First-principles data

RPBE//rev-vdW-DF2 run on Ni-terminated (100) surface of δ-phase Ni2Si with adsorbed I atoms (lattice axes b < a < c), simulation cell of 1.05 nm² in the surface plane (remark: not checked against measurements) finished: mean formation energy per adsorbate (1.0 per nm², against I2(g)) = -1.54 eV, mean formation energy per adsorbate (1.9 per nm², against I2(g)) = -1.51 eV, mean formation energy per adsorbate (2.9 per nm², against I2(g)) = -1.38 eV, mean formation energy per adsorbate (3.8 per nm², against I2(g)) = -1.25 eV, mean formation energy per adsorbate (4.8 per nm², against I2(g)) = -1.15 eV, mean formation energy per adsorbate (5.7 per nm², against I2(g)) = -1.01 eV
r2SCAN molecular dynamics run on F-Si(100)(2×1) with one Si-F bond on each dimer atom, one impact of a neutral 15 eV Ar atom, incident along the normal, aimed at a point 0.1 Å from the highest Si atom, on a line that passes 0.59 Å from F 1.5 Å above the top and 0.10 Å from Si at the top, slab at 0 K (remark: one trajectory, not a mean) finished: greatest depth of the Ar (below the host's highest atom, negative above it) = -1.35 Å, closest approach of the projectile to any F atom = 1.72 Å, closest approach of the projectile to any Si atom = 2.45 Å, greatest recoil energy of any of the slab's Si atoms = 2.54 eV, greatest recoil energy of any of the slab's F atoms = 8.50 eV
r2SCAN ΔSCF run on non-crystalline In–Ga–Zn oxide with [In]:[Ga]:[Zn] = 2:1:2, In atom (neighbours O at 2.09, 2.11, 2.15, 2.17 and 2.18 Å; nearest metal Zn at 2.99 Å), non-defective cell, melt-quench realization 3 (remark: not checked against measurements; a learned potential made the glass) finished: core-level In 3d binding-energy shift (relative to its element's mean in the defect-free film) = 0.05 eV
HSE06 ΔSCF on r2SCAN geometries run on amorphous form of InGaZnO4, In atom (neighbours O at 2.08, 2.14, 2.21 and 2.30 Å; H at 1.73 Å; nearest metal Zn at 3.23 Å; 1.73 Å from the defect) at interstitial H (charge -1; as H on metal; nearest metals In at 1.7 Å, Ga at 1.9 Å, Ga at 2.9 Å, In at 3.4 Å and In at 3.5 Å) (remark: not checked against measurements; a learned potential made the glass; usually not the lowest form at this charge; without the cell's charged background, about 0.2 eV higher per unit of positive charge) finished: core-level In 3d binding-energy shift (relative to its element's mean in the defect-free film) = 0.13 eV
r2SCAN+rVV10 run on tetragonal (P42/nmc) ZrO2 with Gd on 18.8% of the cation sites and compensating vacancies on 4.69% of the O sites, stress-free, one quasi-random Zr26Gd6O61 cell (remark: not checked against measurements; nearer to cubic than to tetragonal) finished: shortest edge of the pseudocubic cell = 5.155 Å, middle edge of the pseudocubic cell = 5.163 Å, longest edge of the pseudocubic cell = 5.163 Å
r2SCAN with a full core hole run on amorphous In-Ga-Zn oxide (In:Ga:Zn = 10:1:1), O atom (neighbours In at 2.13 Å (which has 5 O), In at 2.14 Å (5 O), In at 2.16 Å (5 O), In at 2.22 Å (6 O)), defect-free, quenched sample 3, rearranged to a lower form, 1 eV broadening, energy scale calibrated to ZnO's measured peak (remark: such values missed their lab check; a learned potential made the glass) finished: onset of the O K-edge absorption (where the cross-section reaches 0.25 Mb) = 531.52 eV, centroid of the O K-edge absorption (over 528 to 548 eV) = 538.70 eV, peak energy of the O K-edge absorption (1st of 4 peaks) = 533.3 eV, peak energy of the O K-edge absorption (2nd of 4 peaks) = 536.1 eV, peak energy of the O K-edge absorption (3rd of 4 peaks) = 540.0 eV, peak energy of the O K-edge absorption (4th of 4 peaks) = 545.8 eV
r2SCAN+rVV10 run on W(110) (clean surface), full inhibitor layer of phenylphosphonic acid (bound by PhPO3H2 → PC6H6O3* + ½ H2), surface cell area 1.48 nm², 2.0 molecules nm⁻² finished: mean length of the O-W bonds to the surface = 2.12 Å, mean length of the P-W bonds to the surface = 3.07 Å, mean length of the C-W bonds to the surface = 2.43 Å, mean Bader charge of a molecule's largest adsorbed fragment = -2.00 e, change in the cell's dipole moment from the uninhibited surface (positive if its positive end points outward) = 1.16 e Å
r2SCAN meta-GGA run on Ir (space group Fm-3m), in biaxial tension in (110), equal strains in the plane, free along its normal (remark: past the first instability in r2SCAN) finished: strain normal to the plane (at 8% biaxial strain) = -3.4 %, strain normal to the plane (at 10% biaxial strain) = -4.0 %, strain normal to the plane (at 12% biaxial strain) = -4.7 %, strain normal to the plane (at 14% biaxial strain) = -5.6 %, strain normal to the plane (at 16% biaxial strain) = -6.5 %, strain normal to the plane (at 18% biaxial strain) = -7.6 %
rev-vdW-DF2 run on SiCl2OC(CH3)(CHC(CH3)(O))* on Si-terminated NiSi2(111) finished: longest Si-Cl bond length within the adsorbate = 2.09 Å
ωB97M-V without VV10//ωB97X-D3(BJ) run on gaseous Zn(NHMe), name: (methylamido)zinc finished: dipole moment = 0.65 D
ωB97M-V//ωB97X-D3(BJ) run on gaseous Zn(SiH3)2, name: bis(silyl)zinc finished: Zn 4s share of the extra electron's orbital in the relaxed anion = 28 %, Si 3p share of the extra electron's orbital in the relaxed anion = 22 %, H 1s share of the extra electron's orbital in the relaxed anion = 8 %, Si 3s share of the extra electron's orbital in the relaxed anion = 8 %, share of the extra electron's orbital in the relaxed anion that lies outside the free atoms' occupied shells = 33 %, root-mean-square radius of the extra electron's orbital in the relaxed anion = 2.5 Å
ωB97M-V//r2SCAN+rVV10 run on benzene adsorbed on bare Ge(100), with buckled dimers (p(2×2)), adsorbed as the whole molecule, 0.78 per square nanometre (remark: the same calculation in r2SCAN+rVV10 missed its lab check) finished: adsorption energy (negative if bound) = -0.87 eV
scalar-relativistic ωB97M-V run on C + O system (two neutral atoms in free space), energies in the center-of-mass system, collision at zero impact parameter, lowest state found (remark: not checked against measurements) finished: distance of closest approach (at 1000 eV) = 0.2164 Å, distance of closest approach (at 3000 eV) = 0.1175 Å
B3LYP-D4/C-PCM run on intermediate IM2 in the attack of HF on SiH3-SnH3 (a molecular model of SiGeSn) leading to Si–Sn cleavage in water, 3 further explicit waters, etchant at 1 mol/L, associative path; at this point: with the bond broken and a new group on the center finished: Si-Sn distance (bond to the leaving group) = 4.473 Å, Si-F distance (new bond) = 1.650 Å, angle between the new bond and the bond to the leaving group = 122 degrees
transition-state theory on optB88-vdW//r2SCAN+rVV10 run on amorphous TiO2 surface with an OH density of 4.1 nm⁻², bis(ethylcyclopentadienyl)ruthenium adsorbed on a full inhibitor layer of butylphosphonic acid (bound by BuPO3H2 + OH* → PC4H10O3* + H2O; 3.4 per nm²), lateral cell area 1.46 nm², under 10 Pa of gas (remark: not checked against measurements; one patch of a glass that a learned potential made; with estimated vibrations) finished: log10 of the equilibrium fractional coverage by the intact molecule, ignoring reactions (250 °C) = -3.8
a mean-field microkinetic model on optB88-vdW//rev-vdW-DF2 (worse than guessing on published processes) run on thermal ALD of CoAl on Al/Co-terminated CoAl(110) from Co(iPr-dad)2, then AlH(CH3)2, doses: 10 Pa for 2 s then 100 Pa for 10 s, with 5 s purges, iPr-dad: 1,4-diisopropyl-1,4-diazabutadiene (remark: this model missed its lab check; the model has no sink for the precursor's carbon, so any that stays limits growth; no growth of CoAl, with solid C favoured; that may be false, as this functional puts deposition too far uphill; the co-reactant alone keeps depositing its own metal; not yet steady) finished: net Al growth per cycle (200 °C) = 0.43 atoms/nm², net Co growth per cycle (200 °C) = 0.00 atoms/nm²